GeF3–H molecule in an aqueous medium, before any attack on the bond shown by the dash
functional: B3LYP-D4/C-PCM
Ge-H bond distance (bond to the leaving group): 1.510 Å

gaseous GeH2I⁺, singlet, cation of: iodogermyl radical
functional: ωB97X-D3(BJ)
center–ligand internuclear distance R(Ge–H): 1.519 Å
distance between Ge and I: 2.361 Å
H–Ge–H angle: 122 °
H–Ge–I valence angle: 119 °

gaseous GeH3Br
functional: PBE0-D3(BJ)
Ge-H internuclear separation (center-ligand): 1.523 Å
Ge-Br internuclear separation (center-ligand): 2.306 Å
central Ge atomic charge from intrinsic atomic orbitals: 0.51 e
QTAIM atomic charge q(Ge) at the central atom: 1.46 e

gaseous GeH2Br⁻, singlet, anion of: bromogermyl radical
functional: ωB97X-D3(BJ)
center–ligand internuclear distance R(Ge–H): 1.603 Å
distance between Ge and Br: 2.513 Å
smallest angle between Ge–Br and Ge–H bonds at the same Ge atom: 93 °
maximum Br–Ge–H valence angle: 94 °
H–Ge–H angle: 92 °

transition state in the aqueous cleavage of the Ge-H bond of GeH2(GeH3)-H (a cluster model of germanium) by HF, 3 further explicit waters, etchant at 1 mol/L, direct path with no adduct; at this point: Ge-F forms, Ge-H breaks and 4 H transfers
functional: B3LYP-D4/C-PCM
Ge-H bond distance (bond to the leaving group): 1.806 Å
absolute value of the imaginary frequency: 1141 cm-1
length of the forming Ge–F bond: 2.055 Å
angle between the forming bond and the leaving-group bond: 176 °

transition state in the aqueous cleavage of the Ge-H bond of GeH(GeH3)2-H (a cluster model of germanium) by NH2O⁻, 3 further explicit waters, etchant at 1 mol/L, direct path with no adduct; at this point: Ge-O forms, Ge-H breaks and 2 H transfers
functional: B3LYP-D4/C-PCM
Ge-H bond distance (bond to the leaving group): 2.197 Å
absolute value of the imaginary frequency: 861 cm-1
length of the forming Ge–O bond: 1.930 Å
angle between the forming bond and the leaving-group bond: 174 °

intermediate in the aqueous cleavage of the Ge-H bond of Ge(SiH3)(OH)2-H (a cluster model of SiGe) by water, 3 further explicit waters, in pure water, associative path; at this point: adduct
functional: B3LYP-D4/C-PCM
Ge-H bond distance (bond to the leaving group): 1.541 Å

the transition state in the aqueous oxidation of the Ge-H bond of Ge(SiH3)3-H (a cluster model of SiGe) by peracetic acid, 3 further explicit waters, etchant at 1 mol/L, one-step oxidation; at this point: Ge-O forms, H-O forms, Ge-H breaks and O-O breaks
functional: B3LYP-D4/C-PCM
Ge-H bond distance (bond to the leaving group): 1.640 Å
absolute value of the imaginary frequency: 794 cm-1
length of the forming Ge–O bond: 2.979 Å
angle between the forming bond and the leaving-group bond: 11 °